Simulation summary

transition-state theory on r2SCAN+rVV10 predicts that (1-ethyl-1,4-cyclohexadiene)(ethylbenzene)ruthenium adsorbed on TiN(111) with a full monolayer of O at the next-layer N lattice sites and 1/3 ML H bonded to O (0.93 nm² supercell, gas pressure 10 Pa) (remark: not checked against measurements; crowded by its periodic images) has a base-10 logarithm of the equilibrium fractional coverage of the intact adsorbate at 250 °C, without reactions of -2.0.
transition-state theory on ωB97M-V//r2SCAN+rVV10 gives H2 adsorbed on non-crystalline HfO2 (OH coverage 6.7 nm⁻²) carrying the Mo(cht)(CO)2* fragment of Mo(cht)(CO)3 → Mo(cht)(CO)2* + CO (1.19 nm² supercell, gas pressure 10 Pa) (remark: not checked against measurements; one patch of a glass that a learned potential made; the precursor's own reaction is doubtful; the reference surface relaxed to a lower form) a base-10 logarithm of the equilibrium fractional coverage of the intact adsorbate at 250 °C, without reactions of -7.9.